Calculated properties

Q: What does r2SCAN meta-GGA give for Cr2GaC (chromium gallium carbide) (#194) (for T = 300 K)?
A: The cubic force at classical thermal amplitudes (% of harmonic) is 14, the percentage contribution of four-phonon processes to the scattering of heat-carrying phonons is 7 and the wave-like tunneling share of κL in percent is 1.

Task: estimate the r2SCAN+rVV10 result for Rb3Sc2Cl9 (#167).
Answer: root-mean-square displacement of Rb along one axis at 298 K 0.182 Å, root-mean-square displacement of Sc along one axis at 298 K 0.132 Å and root-mean-square displacement of Cl along one axis at 298 K 0.162 Å

Q: What does r2SCAN + SOC give for mobile electrons in Mg2InSbN4 (#31)?
A: The thermoelectric power at 900 K and a carrier density of 1e+18 cm⁻³ is -418 uV/K, the thermoelectric power at 900 K and a carrier density of 1e+19 cm⁻³ is -228 uV/K and the thermoelectric power at 900 K and a carrier density of 1e+20 cm⁻³ is -83 uV/K.

Q: What does r2SCAN+U give for CrVF6 (#148)?
A: The root-mean-square displacement of Cr along one axis at 0 K is 0.038 Å, the root-mean-square displacement of V along one axis at 0 K is 0.038 Å and the root-mean-square displacement of F along one axis at 0 K is 0.061 Å.

Task: estimate the r2SCAN+U result for NiMnCr2O6 (#146) (for T = 600 K).
Answer: κL,a 12 W m-1 K-1, lattice thermal conductivity κl in the b direction 12 W m-1 K-1 and lattice thermal conductivity along the c axis 12 W m-1 K-1

Q: What does r2SCAN meta-GGA give for Na4ReO4N (#79)?
A: The ΔE_hull is 0.0 meV per atom, the cohesive energy (E_coh) is 4.44 eV per atom, the theoretical density is 4.72 g/cm^3 and the E_form (SOC) is -1.630 eV per atom.

Q: What does r2SCAN+U give for Ba2Zn2Ga2Cr7Sn2O22 (#164) (for T = 300 K)?
A: The median phonon group velocity (heat-carrying modes, minimum-κ direction) is 2.2 km/s and the median relaxation time τ of the heat carriers in the most thermally resistive direction is 26 ps.

Task: estimate the r2SCAN and r2SCAN+rVV10 result for ZnTe (zinc telluride) (#181).
Answer: ε∞ 10.9, ionic part of the relative permittivity 5.34, optical index n 3.30, linear birefringence 0.380, reflectivity below the band gap 0.286 and electronic polarizability 9.33 Å³ per formula unit
Experimentally, ZnTe (sphalerite, F-43m) has an electronic permittivity of 7.28. Experimentally, ZnTe (zincblende, F-43m) has a refractive index of 2.7 (300 K).

Q: What does r2SCAN+U give for Ba4NiSbO8 (#65) (for T = 600 K)?
A: The phonon frequency at which cumulative κ_lat reaches 50% of the total is 52 cm^-1 and the phonon frequency at which cumulative κ_lat reaches 90% of the total is 219 cm^-1.

Q: What does r2SCAN + SOC give for holes in MgCdS2 (P-4m2)?
A: The thermoelectric power at 900 K and a carrier density of 1e+18 cm⁻³ is 793 uV/K, the thermoelectric power at 900 K and a carrier density of 1e+19 cm⁻³ is 595 uV/K, the thermoelectric power at 900 K and a carrier density of 1e+20 cm⁻³ is 398 uV/K and the thermoelectric power at 900 K and a carrier density of 1e+21 cm⁻³ is 213 uV/K.

Task: estimate the r2SCAN and r2SCAN+rVV10 result for Tl2ZnI4 (#4) (remark: signs depend on the cell's orientation).
Answer: electro-optic coefficient r41 0.37 pm/V and electro-optic coefficient r63 0.29 pm/V

Q: What does r2SCAN meta-GGA give for HfO2 (Pca21) (at 300 K)?
A: The κL,a is 10 W m-1 K-1, the lattice thermal conductivity κl in the b direction is 10 W m-1 K-1 and the lattice thermal conductivity along the c axis is 12 W m-1 K-1.
Experimentally, HfO2 (monoclinic, P21/c) has a thermal conductivity of 1.67 W/(m K) (311 K) and a thermal conductivity of 1.14 W/(m K).

Q: What does r2SCAN+rVV10 give for Cr2Te2BrCl (#25) (for T = 600 K) (remark: metallic, and in good metals electrons carry most of the heat; the lattice part leaves out scattering by electrons, so may be too high)?
A: The κL,a is 6.1 W m-1 K-1, the lattice thermal conductivity κl in the b direction is 3.0 W m-1 K-1 and the lattice thermal conductivity along the c axis is 0.56 W m-1 K-1.

Task: estimate the r2SCAN meta-GGA result for CdUO4 (Cmmm).
Answer: average self-force constant of Cd 131 N/m, average self-force constant of U 621 N/m and average self-force constant of O 163 N/m

Q: What does r2SCAN+rVV10 and r2SCAN give for C4H12BKO12Sr (#1)?
A: The position of the strongest infrared absorption band is 3264 cm^-1, the integrated intensity of the strongest infrared absorption band is 1949 km/mol, the sum of infrared (IR) band intensities is 20748 km/mol and the maximum polar-mode LO frequency ωLO is 3762 cm^-1.

Task: estimate the HSE06 + SOC result for electrons in MgB12C2 (Imma).
Answer: thermoelectric power at 300 K and a carrier density of 1e+18 cm⁻³ -513 uV/K, thermoelectric power at 300 K and a carrier density of 1e+19 cm⁻³ -321 uV/K, thermoelectric power at 300 K and a carrier density of 1e+20 cm⁻³ -166 uV/K and thermoelectric power at 300 K and a carrier density of 1e+21 cm⁻³ -45 uV/K